## GaBr2 (gallium dibromide), (001)-oriented film, about 10 Å thick, with iodine in place of the outermost bromine
rev-vdW-DF2 results
mean distance to the closest neighbouring atom: 2.519 Å
out-of-plane distance between the outermost atoms: 9.685 Å
distance from a substituted site to the nearest host atom in the film: 2.559 Å

## CdZn3Se2Te2(11-20) surface [R3m], 4.2-Å-thick slab
HSE06 results
mean distance to the closest neighbouring atom: 2.487 Å
film thickness measured between the outermost atomic centers: 2.727 Å
separation of the closest pair of atoms: 2.386 Å

## Ca2AlGeAs(010) surface [P21/m], 4.2-Å-thick slab
HSE06 results
mean distance to the closest neighbouring atom: 2.583 Å
film thickness measured between the outermost atomic centers: 2.425 Å
separation of the closest pair of atoms: 2.378 Å

## VPt2S4Te2 [C2/m], nanosheet, number of layers: 2
r²SCAN+D3(BJ) results
mean distance to the closest neighbouring atom: 2.433 Å
out-of-plane distance between the outermost atoms: 9.412 Å
mean interlayer distance: 6.059 Å

## La3Bi7 [Cmmm], (010) surface, 13.1 Å film
r2SCAN results
mean distance to the closest neighbouring atom: 3.406 Å
film thickness measured between the outermost atomic centers: 10.75 Å
separation of the closest pair of atoms: 3.361 Å

## HfZrCuSi4, (001)-oriented film, approximately 7 Å thick, indexed in the ordered unit cell, with Au on the outermost Cu sites
PBEsol results
mean distance to the closest neighbouring atom: 2.514 Å
out-of-plane distance between the outermost atoms: 5.899 Å
distance from a substituted site to the nearest host atom in the film: 2.466 Å

## Co2Pt5Ni3(100) surface [C2/m], 4.1-Å-thick slab
PBEsol results
mean distance to the closest neighbouring atom: 2.470 Å
film thickness measured between the outermost atomic centers: 3.102 Å
separation of the closest pair of atoms: 2.437 Å

## Nb2VMo(110) surface [Fm-3m], 4.5-Å-thick slab
r2SCAN results
mean distance to the closest neighbouring atom: 2.598 Å
film thickness measured between the outermost atomic centers: 2.179 Å
separation of the closest pair of atoms: 2.597 Å

## V3W3Mo2 [Immm], (010) surface, 8.7 Å film
r2SCAN results
mean distance to the closest neighbouring atom: 2.623 Å
film thickness measured between the outermost atomic centers: 6.528 Å
separation of the closest pair of atoms: 2.606 Å

## NiAg2Al4(100) surface [I4mm], 4.3-Å-thick slab
PBEsol results
mean distance to the closest neighbouring atom: 2.653 Å
film thickness measured between the outermost atomic centers: 2.821 Å
separation of the closest pair of atoms: 2.393 Å

## VMn2Al5 [I4/mmm], (100) surface, 5.7 Å film
PBEsol results
mean distance to the closest neighbouring atom: 2.568 Å
film thickness measured between the outermost atomic centers: 4.064 Å
separation of the closest pair of atoms: 2.500 Å

## SrAuP(100) surface [I41md], 6.4-Å-thick slab
r2SCAN results
mean distance to the closest neighbouring atom: 2.625 Å
film thickness measured between the outermost atomic centers: 4.815 Å
separation of the closest pair of atoms: 2.345 Å

## BaCaFeN2 [C2/m], (010) surface, 4.9 Å film
r2SCAN results
remark: not the ground state
mean distance to the closest neighbouring atom: 2.072 Å
film thickness measured between the outermost atomic centers: 2.881 Å
separation of the closest pair of atoms: 1.806 Å

## MgIn2(001) surface [C2/c], 13.7-Å-thick slab
r2SCAN results
mean distance to the closest neighbouring atom: 3.170 Å
film thickness measured between the outermost atomic centers: 11.78 Å
separation of the closest pair of atoms: 3.133 Å

## CuAl5, (110) film, about 9 Å thick ({111} on the underlying cubic axes), with Mg for the outermost Al
PBEsol results
mean distance to the closest neighbouring atom: 2.674 Å
out-of-plane distance between the outermost atoms: 7.478 Å
distance from a substituted site to the nearest host atom in the film: 2.724 Å

## CaNiCN [P4/nmm], (100) surface, 5.1 Å film
r2SCAN results
mean distance to the closest neighbouring atom: 1.758 Å
film thickness measured between the outermost atomic centers: 3.495 Å
separation of the closest pair of atoms: 1.256 Å

## HfZrSn(010) surface [Pnma], 9.6-Å-thick slab
r2SCAN results
mean distance to the closest neighbouring atom: 3.001 Å
film thickness measured between the outermost atomic centers: 7.368 Å
separation of the closest pair of atoms: 2.980 Å

## Fe4Co3 [I4/mmm], (100) surface, 5.6 Å film
r2SCAN results
mean distance to the closest neighbouring atom: 2.370 Å
film thickness measured between the outermost atomic centers: 4.120 Å
separation of the closest pair of atoms: 2.355 Å

## Tl2WBr6(101) surface [I4/m], 17.6-Å-thick slab
r2SCAN results
mean distance to the closest neighbouring atom: 2.711 Å
film thickness measured between the outermost atomic centers: 15.13 Å
separation of the closest pair of atoms: 2.501 Å

## Cd4S3Te [R3m], (11-20) surface, 10.6 Å film
HSE06 results
mean distance to the closest neighbouring atom: 2.540 Å
film thickness measured between the outermost atomic centers: 9.787 Å
separation of the closest pair of atoms: 2.458 Å

## Na2AgCl3(001) surface [I4/mmm], 8.3-Å-thick slab
HSE06 results
mean distance to the closest neighbouring atom: 2.768 Å
film thickness measured between the outermost atomic centers: 5.661 Å
separation of the closest pair of atoms: 2.722 Å

## TiMnRhGe(110) surface [F-43m], 12.6-Å-thick slab
PBEsol results
mean distance to the closest neighbouring atom: 2.518 Å
film thickness measured between the outermost atomic centers: 10.73 Å
separation of the closest pair of atoms: 2.471 Å

## Sc3Zn4Al2(001) surface [C2/m], 21.8-Å-thick slab
r2SCAN results
mean distance to the closest neighbouring atom: 2.629 Å
film thickness measured between the outermost atomic centers: 19.83 Å
separation of the closest pair of atoms: 2.494 Å

## Cd6SSe5(100) surface [Cmmm], 8.4-Å-thick slab
r2SCAN results
mean distance to the closest neighbouring atom: 2.752 Å
film thickness measured between the outermost atomic centers: 5.874 Å
separation of the closest pair of atoms: 2.630 Å